formula, symmetry, case, method, heat of formation [eV/atom], experiment
LiHfPtIn intermetallic, "F4̄3m, #216", -, rev-vdW-DF2, -0.73, -
YbZnPb intermetallic, "P6₃mc, #186", -, r²SCAN, -0.48, -
ScInSe2, R-3m, -, r2SCAN+rVV10, -1.36, -
HMnNaO, "Cc, #9", -, r²SCAN, -1.06, -
LiGaS₂ (lithium gallium sulfide), "Pna2₁, #33", -, HSE06, -1.16, -
BiMg₂AlO₆ (bismuth magnesium aluminum oxide), "R3, #146", -, r²SCAN, -2.33, -
BaNiS₂ (barium nickel sulfide), "P4/nmm, #129", -, r²SCAN, -1.44, -
Ba₄F₆H₂Pd, "I4/mmm, #139", -, r2SCAN+rVV10, -3.09, -
half-Heusler PdSnTi, -, -, PBE, -0.58, -
WBe₃B₂ (tungsten beryllium boride), "P6/mmm, #191", -, r²SCAN, 0.02, -
V₂O₅ (vanadium oxide), "C2/m, #12", nonmagnetic calculation, r2SCAN+rVV10, -2.46, "V2O5 (Pmmn): formation enthalpy = -1558 kJ/mol, or -2.3064 eV/atom (298 K)"
C₄GeTa₄V, "P3m1, #156", -, r²SCAN, -0.61, -
Mo₃S₄ (molybdenum sulfide), "P1̄, #2", -, r²SCAN, -0.76, -
Cs2RbMnCl6, C2/m, -, r2SCAN+rVV10, -2.01, -
LaBiMn₂O₆ (lanthanum bismuth manganese oxide), "C2, #5", -, r²SCAN, -2.34, -
LiScZrO₄ (lithium scandium zirconium oxide), "P4₃22, #95", -, r²SCAN, -3.37, -